{"formula": "CH3CH2OH adsorbed on Mo(110) already carrying 10.7 F adatoms per square nanometre", "case": "1.12 nm² cell", "xc": "optB88-vdW//rev-vdW-DF2", "remark": "the same calculation in rev-vdW-DF2 missed its lab check on clean surfaces; the layer has a lower arrangement that the search missed", "energy of adsorption (negative = exothermic) [eV]": -1.37, "ΔE_ads relative to the clean surface (positive = weaker adsorption) [eV]": -0.41}
{"formula": "α-cristobalite SiO2(101) with 4.9 single silanols per nm²", "case": "Si atom (in C4H12NSi; bonded to 2 H and N, and to O of the surface) of the adsorbed product of the step O-H* + SiH2(NHtBu)2 → O-SiH2(NHtBu)* + tBuNH2, coverage 0.61 per nm²", "xc": "r²SCAN ΔSCF on r²SCAN+rVV10 geometries", "remark": "its lab check passed, but had no case like this; the product may have lower forms", "Si 2p3/2 XPS binding energy referred to the vacuum level of the surface before adsorption and calibrated to a single measured peak [eV]": 107.40, "Si 2p3/2 binding energy shift relative to the substrate peak [eV]": -1.25, "initial-state term of ΔEB(Si 2p3/2) relative to the substrate line [eV]": -1.09, "final-state relaxation term in BE(Si 2p3/2) − BE(substrate Si 2p3/2) [eV]": -0.16}
{"formula": "Si(100)-(2×1) surface with all dimers doubly occupied by F (one per dimer atom)", "case": "recoil ejection of F from the surface, kick 25° from the outward normal at a random open azimuth to the F atom, which has 1 F-Si bond to the surface and is outermost, 1.18 nm² cell at 0 K", "xc": "PBEsol on r²SCAN geometries", "remark": "the same calculation in r2SCAN missed its lab check on differences between elements' cohesive energies", "unrelaxed removal energy of neutral F (all atoms fixed) [eV]": 6.09}
{"formula": "silver interstitial in amorphous Ta75Si25", "case": "relaxed from the largest voids, mean over sites", "xc": "DFT (r2SCAN)", "remark": "a learned potential made the glass", "Bader charge of Ag at rest [e]": -0.99, "Ag Bader volume at the local minimum [Å³]": 18.0, "magnetic moment of Ag at its equilibrium site [μ_B]": 0.0, "relaxed NN distance around Ag [angstrom]": 2.47}
{"formula": "β-Si3N4(0001) with surface group densities of 6.0 nm⁻² (OH) and 6.0 nm⁻² (NH)", "case": "reaction OH* + Hacac → acac* + H2O (Hacac = acetylacetone (enol)), 1.50 nm² cell, gas at 10 Pa", "xc": "transition-state theory on HSE06-D3(BJ)//r²SCAN+rVV10", "remark": "r2SCAN+rVV10 missed its lab check on sticking probabilities; the slab has a lower form", "log10 of the site-normalized net reaction rate in s⁻¹ at 150 °C, with competing channels neglected": -18.4, "log10 of the site-normalized net reaction rate in s⁻¹ at 250 °C, with competing channels neglected": -15.2, "log10 of the site-normalized net reaction rate in s⁻¹ at 350 °C, with competing channels neglected": -13.0, "log10 of the site-normalized net reaction rate in s⁻¹ at 450 °C, with competing channels neglected": -11.3}
{"formula": "hydroxylated α-Al2O3(0001) surface (15.3 bridging OH nm⁻²)", "case": "reaction O-H* + ZnEt2 → O-ZnEt* + C2H6 (first ligand exchange), 1.37 nm² cell", "xc": "r²SCAN+rVV10", "Bader charge on the reacting H atom in the transition state [e]": 0.38, "Bader charge on the reacting Zn atom in the transition state [e]": 1.08, "Bader charge on the reacting C atom in the transition state [e]": -0.34}
{"formula": "amorphous InGaZnO4 of low density (5.53 g/cm³)", "case": "O atom (bonded to 2 In, 1 Ga and 1 Zn; 3.20 Å from the defect) at an O vacancy (charge 0; the missing O was bonded to 1 In, 1 Ga and 1 Zn; nearest metals Ga at 1.5 Å, Zn at 1.7 Å, In at 2.1 Å, Ga at 2.8 Å and Ga at 3.3 Å)", "xc": "DFT (r2SCAN)", "remark": "such values missed their lab check; a learned potential made the glass", "oxygen-17 quadrupolar coupling C_Q [MHz]": -1.97, "ηQ": 0.55}
{"formula": "amorphous indium gallium oxide with an atomic In:Ga ratio of 1:1", "case": "O atom (neighbours Ga at 1.84 Å (which has 4 O), In at 2.02 Å (3 O), In at 2.25 Å (5 O); 4.25 Å from the defect) at interstitial H (charge 0; as a hydroxyl; nearest metals Ga at 2.4 Å, Ga at 2.6 Å, In at 2.7 Å, In at 2.8 Å and Ga at 2.8 Å)", "xc": "HSE06 on r²SCAN geometries", "remark": "not checked against measurements; a learned potential made the glass; this form is never the stable one in HSE06", "isotropic hyperfine interaction constant of the ¹⁷O nucleus [MHz]": -42.7, "oxygen-17 principal hyperfine parameter A of smallest magnitude [MHz]": -32.5, "¹⁷O hyperfine coupling Ayy (intermediate-magnitude principal value) [MHz]": -33.1, "¹⁷O hyperfine principal value (largest in magnitude) [MHz]": -62.5}
{"formula": "Y adatom on a free-standing 1T-PtS2 monolayer containing a single top-layer S vacancy", "case": "where it lands from below", "xc": "r²SCAN+rVV10", "remark": "this method missed its lab check", "z − z_mid, with z_mid the mid-plane of the sheet [angstrom]": -2.50}
{"formula": "4H-SiC(000-1) with single-bilayer steps and hydrogen passivation everywhere but the reaction site", "case": "reaction SiH3CH3(g) → SiH2CH3* + H* (dissociative adsorption) at two neighbouring atoms of a step's edge (bare Si and bare Si), 2.62 nm² cell", "xc": "transition-state theory on RPBE//r²SCAN+rVV10", "remark": "r2SCAN+rVV10 missed its lab check on barriers; a barrierless path may exist; a spin crossing wasn't calculated; a structure isn't fully relaxed; its electronic state is in doubt", "log10 of the reaction rate per free site in s⁻¹ from the gas at 1 Torr and 1100 °C": 1.2, "log10 of the reaction rate per free site in s⁻¹ from the gas at 1 Torr and 1350 °C": 1.5, "log10 of the reaction rate per free site in s⁻¹ from the gas at 1 Torr and 1600 °C": 1.8}
{"formula": "unsupported (001) nanosheet comprising 8 cationic layers of m-Hf0.5Zr0.5O2 (P21/c)", "case": "Hf and Zr in alternate planes, with 2 H2O taken up on each face per 27 Å² cell", "xc": "r²SCAN+rVV10", "remark": "not checked against measurements; sensitive to the arrangement of H", "deviation of the cation interplanar spacing d_1,2 from its bulk value (planes indexed from the higher-vacuum-level surface) [%]": 1.1, "deviation of the cation interplanar spacing d_2,3 from its bulk value (planes indexed from the higher-vacuum-level surface) [%]": 0.1, "deviation of the cation interplanar spacing d_3,4 from its bulk value (planes indexed from the higher-vacuum-level surface) [%]": 0.1, "deviation of the cation interplanar spacing d_4,5 from its bulk value (planes indexed from the higher-vacuum-level surface) [%]": 0.0, "deviation of the cation interplanar spacing d_5,6 from its bulk value (planes indexed from the higher-vacuum-level surface) [%]": 0.0, "deviation of the cation interplanar spacing d_6,7 from its bulk value (planes indexed from the higher-vacuum-level surface) [%]": 0.0}
{"formula": "bare TiN(100)", "case": "reaction APTES → C9H22NO3Si* + H* (by N-H scission, with the H going to the surface's N; APTES = (3-aminopropyl)triethoxysilane), 1.16 nm² cell", "xc": "RPBE//r²SCAN+rVV10", "remark": "not checked against measurements; the product is barely a minimum", "energy change of reaction from isolated reactants to adsorbed products [eV]": 1.50}
{"formula": "monoclinic hafnium(IV) oxide", "sg": "P21/c, monoclinic", "case": "Hf-site Al (Al_Hf), net spin 1 μB at charge 0 and 0 μB at charge -1", "xc": "DFT (r2SCAN)", "remark": "the same atoms are lower as another defect; such values missed their lab check", "energy of the effective phonon mode at charge 0, 1D configuration coordinate for the 0/-1 transition [meV]": 20, "Franck–Condon shift dFC in charge state -1, from the geometry of charge state 0 [eV]": 0.96, "Huang–Rhys factor on the q = -1 potential energy surface, starting from the q = 0 structure": 25, "energy of the effective phonon mode at charge -1, 1D configuration coordinate for the 0/-1 transition [meV]": 32, "free-to-bound emission linewidth at 0 K (electron capture in charge state 0) [eV]": 0.54}
{"formula": "Ir(111) (clean surface)", "case": "C atom (bonded to 2 H, C and S) of intact adsorbed BuSH, coverage 0.98 per nm²", "xc": "r²SCAN on r²SCAN+rVV10 geometries", "ground-state QTAIM charge of C [e]": -0.12, "final-state Bader charge of C, including the core-hole charge [e]": -1.07, "adsorbate Bader electron gain in the core-hole state (overstates charge transfer)": 0.57}
{"formula": "amorphous phase of In-Ga-Zn-O with 1:2:1 cation stoichiometry", "case": "O atom (bonded to 1 In, 1 Ga and 1 Zn; 3.32 Å from the defect) at interstitial H (charge +1; as a hydroxyl; nearest metals Ga at 2.3 Å, Zn at 2.4 Å, Ga at 2.5 Å, Zn at 2.7 Å and Ga at 2.9 Å)", "xc": "HSE06 on r²SCAN geometries", "remark": "such values missed their lab check; a learned potential made the glass", "oxygen-17 quadrupolar coupling C_Q [MHz]": 4.81}
{"formula": "dissociation of adsorbed NH2 into NH* and H* on Si-terminated t-MoSi2(112) (tetragonal)", "xc": "harmonic transition-state theory on r²SCAN+rVV10//rev-vdW-DF2", "remark": "the same calculation in rev-vdW-DF2 missed its lab check on barriers", "decadic logarithm of the forward rate coefficient in s⁻¹ at 200 °C": -4.7, "decadic logarithm of the forward rate coefficient in s⁻¹ at 300 °C": -1.8, "decadic logarithm of the forward rate coefficient in s⁻¹ at 400 °C": 0.3, "log10 of the site-normalized backward rate constant in s⁻¹ at unit coverages, 300 °C": -2.3}
{"formula": "an In vacancy near the interface of amorphous Al2O3 on amorphous In3GaZn2O8", "case": "2.3 Å into the amorphous In3GaZn2O8 from interface 1", "xc": "HISS", "remark": "one site in one model; the glass itself may hold the carrier; includes a wider rearrangement of the stack; the same calculation in HSE06 missed its lab check", "trap energy ET − EV for the -1/-3 transition, with respect to the a-In3GaZn2O8 valence band [eV]": 2.62}
{"formula": "interstitial O near the interface of amorphous Al2O3 on amorphous InGaZn4O7", "case": "0.6 Å into the amorphous InGaZn4O7 from interface 2, bonded to 1 In + 1 O + 1 Zn at charge 0, bonded to 1 Al + 2 In + 1 Zn at charge -2", "xc": "hybrid DFT (HSE06)", "remark": "one site in one model; this method missed its lab check", "isotropic HFCC (17O) of the atom with the largest spin population, charge state -1 [MHz]": -52.6}
{"formula": "zinc-blende cadmium(II) telluride", "sg": "F-43m, cubic", "case": "Cd-site Zn (Zn_Cd), neutral", "xc": "DFT (PBEsol)", "remark": "its small supercell probably lowers the symmetry; a lower structure may have been missed; this charge state may not be the stable one", "Zn self-force constant along the softest principal axis [eV/Å²]": 4.6, "intermediate principal value of the onsite force-constant tensor Φii of the zinc atom [eV/Å²]": 4.7, "maximum principal value of the onsite force-constant tensor Φii of the zinc atom [eV/Å²]": 4.7}
{"formula": "Si substituted at the Ta position in non-crystalline Ru37Ta37N26", "case": "mean over sites", "xc": "RPBE on r²SCAN geometries", "remark": "not checked against measurements; a learned potential made the glass; only 2 sites gave a value; sites were chosen for an easy hop of the host's atom", "activation barrier for a jump into an adjacent vacant Ta site [eV]": 0.74}
{"formula": "bare rutile TiO2(110)", "case": "reaction SiMe3(NMe2) → SiMe3* + NMe2* (dissociative adsorption), 1.15 nm² cell", "xc": "ωB97M-V//r²SCAN+rVV10", "remark": "not checked against measurements; sensitive to the slab's thickness", "E_ads of the unreacted molecule (negative = bound) [eV]": -1.27, "energy of the product relative to the separated reactants [eV]": -2.16}
{"formula": "CsCl-type IrAl", "xc": "DFT (PBEsol)", "remark": "not checked against measurements", "ρ₀λ figure of merit in the constant-mean-free-path approximation [×10⁻¹⁶ Ω m²]": 22.8}
{"formula": "bare Cu(111)", "case": "reaction Mo(NtBu)2(NMe2)2 → C12H29MoN4* + H* (by C-H scission; Mo(NtBu)2(NMe2)2 = bis(tert-butylimido)bis(dimethylamido)molybdenum), 1.48 nm² cell", "xc": "rev-vdW-DF2//r²SCAN+rVV10", "remark": "not checked against measurements", "ΔEr for forming the adsorbed products from the non-interacting reactants, with the surface annealed [eV]": -0.63}
{"formula": "amorphous phase of In-Ga-Zn-O with 5:1:3 cation stoichiometry", "case": "O atom (bonded to 1 In, 1 Ga and 2 Zn; 3.09 Å from the defect) at an O vacancy (charge +2; the missing O was bonded to 2 In and 2 Zn; nearest metals In at 2.4 Å, Zn at 2.5 Å, Zn at 2.5 Å, In at 2.7 Å and Zn at 3.0 Å)", "xc": "HSE06 on r²SCAN geometries", "remark": "such values missed their lab check; a learned potential made the glass", "oxygen-17 quadrupolar coupling C_Q [MHz]": 2.71}